Q: What does r2SCAN+rVV10 give for orthorhombic SnPbO₂ (space group Cmc2₁, #36)?
A: The volume is 18 A^3/atom.

Task: estimate the PBEsol+D3(BJ) result for rhombohedral MgGeN₂ (space group R3m, #160).
Answer: second-order elastic constant C44 48.26 GPa

Task: estimate the r2SCAN result for monoclinic InScY₂N₄ (space group P2/m, #10) (under biaxial strain of -2.4% in the (001) plane).
Answer: conduction-band effective mass 0.30 m0

Task: estimate the r2SCAN result for K2WO4 (space group C2/m) (at 12 GPa).
Answer: hole effective mass (harmonic mean over directions) 3.559 m0

Q: What does PBEsol give for tetragonal In₂AsSb (space group P-4m2, #115)?
A: The volume is 31 A^3/atom.

Q: What does HSE06@PBE give for CdMg3F8 (space group C2/m)?
A: The calculated smallest valence-to-conduction band gap at the same k-point is 7.478 eV.

Q: What does SevenNet-l3i5 (machine-learned potential) give for SrZrZn4Si4 (space group P4mm) (remark: doubtful: it relaxed to a cell whose proportions differ from the given one's by over 8%; without LO-TO splitting)?
A: The ω_max(Γ) is 380 cm^-1.

Q: What does PBEsol give for monoclinic Ge₂SiN₄ (space group Cc, #9)?
A: The a-axis lattice constant is 6.755 Å, the lattice constant b is 9.487 Å, the unit cell dimension c is 5.810 Å, the volumetric mass density is 5.022 g/cc, the average nearest-neighbor distance ⟨dNN⟩ is 1.789 Å and the conventional unit cell angle β is 125.4 °.

Task: estimate the SevenNet-0 (machine-learned potential) result for AlPt3 (space group Pm-3m) (on the lattice of FePt3) (remark: without LO-TO splitting).
Answer: ω_max(Γ) 175 cm^-1

Q: What does r2SCAN give for rhombohedral WZrAg₂O₆ (space group R-3, #148)?
A: The calculated bandgap energy is 1.7 eV.

Q: What does rev-vdW-DF2 give for orthorhombic BiSbO₄ (space group Cmmm, #65) (under biaxial strain of +1.6% in the (001) plane) (remark: doubtful)?
A: The conduction-band effective mass is 0.36 m0.

Task: estimate the r2SCAN0 result for rhombohedral TiLa₂MgO₆ (space group R-3, #148).
Answer: calculated smallest valence-to-conduction band gap at the same k-point 5.964 eV